First-principles data

PBEsol gives RbCoO6Br (P312) (on the lattice of RbCoO6I) a magnetic moment of 0.11 μB per atom.